Computed values

Compound  Case  Theory  Remark  Ga 2p3/2 photoelectron peak position on a vacuum-referenced binding-energy scale calibrated with one experimental line [eV]
OH-terminated amorphous InGaZnO4 (6.9 OH nm⁻²)  surface Ga atom (bonded to 5 O; 1.8 Å below the surface's top heavy atom)  PBEsol ΔSCF on r2SCAN+rVV10 geometries  its lab check passed, but had no case like this; one small patch, and a learned potential made the glass; the surface is metastable, as it has a lower form; its calibration, in a metal, may not carry over  1122.04